DFT results

We ran DFT-r2SCAN on ordered Mg0.8Cd0.2Te (space group I-4, no. 82) and found that its magnetic moment is 0.00 μB/atom.
When Pd4La3 (space group R-3, no. 148) is calculated with DFT-PBEsol, the magnetic moment is 0.00 μB/atom.
We ran DFT-HSE06 on silver copper sulfide (space group Cmcm, no. 63) and found that its magnetic moment is 0.00 μB/atom.
We ran r²SCAN+U on CrSmTeO6 (space group P-31c, no. 163) (remark: 4f moments left out) and found that its magnetic moment is 0.00 μB/atom.
We ran DFT-r2SCAN on Sc2YO4 (space group Cmcm, no. 63) and found that its magnetic moment is 0.00 μB/atom.
We ran r²SCAN+rVV10 on Y3SbTe2 (space group P-3m1, no. 164) and found that its magnetic moment is 0.00 μB/atom.
When lanthanum tritelluride (space group Cmcm, no. 63) is calculated with vdW-DF-cx, the magnetic moment is 0.00 μB/atom.
When RhMg2Sr (space group Cmcm, no. 63) is calculated with DFT-r2SCAN, the magnetic moment is 0.00 μB/atom.
When HgErRbTe3 (space group Cmcm, no. 63) is calculated with HSE06+D3 (remark: 4f moments left out), the magnetic moment is 0.00 μB/atom.
When InAg3Sc4 (space group R-3m, no. 166) is calculated with DFT-r2SCAN, the magnetic moment is 0.00 μB/atom.
When CaCd8Zn7Te12Se4 (space group P1) is calculated with HSEsol, the magnetic moment is 0.00 μB/atom.
We ran DFT-r2SCAN on NiSc3Si2 (space group Pnma, no. 62) and found that its magnetic moment is 0.00 μB/atom.